Computed values

Ba$_2$SrSn$_3$O$_9$ in P4/mmm, tetragonal, (001)-plane biaxial strain: -3%
functional: DFT (PBEsol)
V/N: 13.3 Å³/atom

MnSe in P6$_3$/mmc, hexagonal, +1% uniaxial strain parallel to [0001]
functional: r2SCAN meta-GGA
remark: without LO-TO splitting
top zone-centre optical mode: 216 1/cm

Ni3Al in P-6m2
functional: EAM (force field)
V/N: 11.6 Å³/atom

Mo$_3$CrS$_4$Se$_4$ in P3m1, trigonal, +1.6% uniaxial deformation along [11-20], cell otherwise fixed
functional: rVV10
⟨d$_{NN}$⟩: 2.464 Å
minimum distance from Mo to its nearest neighbors: 2.435 Å
longest Mo–neighbour distance in the first coordination sphere: 2.567 Å

Al4B4N7Sb in Pmm2
functional: rev-vdW-DF2
V/N: 13.0 Å³/atom

Rb4HgP2 in R-3m, on the lattice of K4HgP2
functional: DFT-LDA
CBM effective mass: 0.28 m_e

HfSnO$_4$ in P-4m2, tetragonal
functional: revPBE
computed smallest valence-to-conduction band gap at the same k-point: 1.972 eV

NbMoCSi in P3m1
functional: DFT-LDA
E$_{form}$: -0.26 eV atom⁻¹

ZrGe$_2$SiO$_8$ in C2, monoclinic, +3% biaxial strain parallel to (001), zero out-of-plane strain
functional: HSE06@PBE
computed bandgap energy: 6.28 eV

AlTaO$_2$Se$_2$ in Cmmm, orthorhombic
functional: PW91
computed bandgap energy: 0.00 eV

ordered Sn$_{0.25}$Ge$_{0.75}$O in Pm, monoclinic
functional: rev-vdW-DF2
crystal density: 4.970 g cm⁻³
⟨d$_{NN}$⟩: 1.959 Å
unit-cell edge length a: 4.631 Å
unit-cell parameter b: 3.148 Å
cell length c: 9.184 Å
β (conventional cell): 90.86 deg

ordered Sn$_{0.375}$Si$_{0.625}$ in C2/c, monoclinic, same cell size and shape as Ge$_3$Si$_5$
functional: DFT (PBE)
⟨d$_{NN}$⟩: 2.329 Å
mean bond length between the Sn site and its 4 nearest neighbours: 2.508 Å